CaAl2Te4(100) in P4/nbm, no. 125, 8.0 Å thin film by HSE06 hybrid DFT => electron affinity (EA) 3.50 eV
Mg2ZnSi in Amm2, (010) surface, 5.8 Å film by BLYP => electron work function 3.71 eV
ScInCrF6(100) in C2, no. 5, 11.6 Å thin film by PBEsol+U => electron affinity (EA) 2.69 eV
BTO (BaTiO3) in C2221, no. 20, substitutional Ru impurity at the Ti site (site 1 of 2), substitution level 1/6 by r2SCAN meta-GGA => theoretical largest eigenvalue gap in the neighborhood of the Fermi level 0.339 eV, theoretical E_gap (HOMO-LUMO) 0.000 eV; vs experiment: undoped BaTiO3 (tetragonal, P4mm): band gap 3.2 eV
GaO in Immm by DFT (PBEsol) => unit cell dimension a 3.284 Å, lattice constant b 3.972 Å, c-axis lattice parameter 8.245 Å, crystallographic density D_x 5.294 g/cm^3, ⟨d_NN⟩ 1.952 Å, mean bond length at the Ga site for 4-fold coordination 2.021 Å
WMoCuAl9 in P312, no. 149 by DFT (PBEsol) => DOS near E_F (about ±0.4 eV) 0.478 states/eV per atom
Ti2BiSb in P21, no. 4 by DFT-LDA (remark: doubtful: it includes the strain energy of another functional's geometry) => formation energy referenced to the P213 phases of TiBi and TiSb 8.486 meV per atom
YAuAgIn(110) in F-43m, no. 216, 7.3 Å thin film by DFT-LDA => DOS near E_F (about ±0.2 eV) 0.674 states/eV per atom